First-principles data

r²SCAN run on rhombohedral Li3U3VSe8 (space group R-3m, rhombohedral) finished: nearest neighbours (V–Se) = 2.70 Å, nearest neighbours (Li–Se) = 2.81 Å, nearest neighbours (U–Se) = 2.86 Å
r²SCAN run on monoclinic La2CoGe (space group P2_1/m, monoclinic) finished: nearest neighbours (Co–Ge) = 2.65 Å, nearest neighbours (La–Co) = 3.07 Å
r2SCAN+U+rVV10 run on monoclinic CsTl2CrCl6 (space group P2_1/c, monoclinic) finished: nearest neighbours (Cr–Cl) = 2.36 Å, nearest neighbours (Tl–Cl) = 3.05 Å, nearest neighbours (Cs–Cl) = 3.37 Å
r²SCAN run on orthorhombic La4Co2Ag (space group Cmcm, orthorhombic) finished: nearest neighbours (La–Co) = 2.42 Å, nearest neighbours (La–Ag) = 3.31 Å
r2SCAN+rVV10 run on orthorhombic C5H6IN3O2 (space group P2_12_12_1, orthorhombic) finished: nearest neighbours (H–N) = 1.01 Å, nearest neighbours (C–H) = 1.08 Å, nearest neighbours (O–N) = 1.23 Å, nearest neighbours (C–N) = 1.32 Å, nearest neighbours (C–C) = 1.37 Å, nearest neighbours (H–I) = 2.45 Å
r2SCAN+rVV10 run on orthorhombic UTeI (space group Pmmn, orthorhombic) finished: nearest neighbours (U–I) = 3.14 Å, nearest neighbours (U–Te) = 3.14 Å
r2SCAN+rVV10 run on orthorhombic Cs3PbBi2 (space group Ibam, orthorhombic) finished: nearest neighbours (Pb–Bi) = 3.17 Å, nearest neighbours (Cs–Bi) = 3.85 Å
r²SCAN run on CoPt8Cu2 (space group C2/m) finished: nearest neighbours (Pt–Cu) = 2.65 Å, nearest neighbours (Pt–Pt) = 2.67 Å, nearest neighbours (Co–Pt) = 2.70 Å